According to MEAM (force field), Al<sub>3</sub>Fe [Pm-3m] (-2.4% isotropic strain within the (110) plane) has an elastic strain energy of 8.042 meV per atom and a mean biaxial stress (tension positive) of -3.671 GPa.
At the PET-OMat-S (machine-learned potential) level, beta-SiC (-1% isotropic strain within the (111) plane) shows an elastic strain energy of 3.816 meV per atom and a mean biaxial stress (tension positive) of -5.977 GPa.
According to DFT-PBE, ordered Hf<sub>0.75</sub>Zr<sub>0.25</sub>O<sub>2</sub> [Amm2] (strained +1.12% in shear between [010] and [100]) has an elastic strain energy of 0.740 meV per atom and a tangential stress of 1.868 GPa.
According to DFT-PBEsol, ScIn<sub>2</sub>YN<sub>4</sub> [P3m1] (-3% isotropic strain within the (11-20) plane) has an elastic strain energy of 10.70 meV per atom and a mean biaxial stress (tension positive) of -3.232 GPa.